DFT results

| Formula | Space group | System | Functional | Result | lab value |
|---|---|---|---|---|---|
| SrLaCuO4 | I4mm | no spin | DFT (r2SCAN) | volume per atom 13.1 Å³ per atom | - |
| sodium-doped SnSe with a dopant concentration of 10^18.9 cm⁻³, grown at 400 °C with anion share 1 and a hydrogen partial pressure of 10^−3 bar | - | - | VASP (PBEsol with hybrid band edges) | common logarithm of the number of holes per cubic centimeter 18.95; acceptor level measured from the valence-band edge 0.00163 eV; log10(compensating charge concentration [cm^-3]) 13.31; thermodynamic supersaturation -0.247 eV | - |
| B2 RuSc | - | (110) surface plane | DFT (PBE) | surface energy γ 1.83 J m-2 | - |
| WO3 | P21/c | - | r2SCAN+rVV10 | formation energy -2.33 eV atom⁻¹ | WO3 (yellow, P21/c): formation enthalpy = -840 kJ/mol (298 K) |